DFT results

Calculations on UAlLaO6 [P-31c, no. 163] with r2SCAN yield a magnitude of e²qQ/h at the O site of 0.923 MHz and an O NQR frequency ν_NQR (highest line) of 0.257 MHz.

Calculations on ordered SrPt2Sn1.5Ge0.5 [P-4m2, no. 115] with r2SCAN yield a magnitude of e²qQ/h at the Ge site of 29.8 MHz and a Ge NQR frequency ν_NQR (highest line) of 4.97 MHz.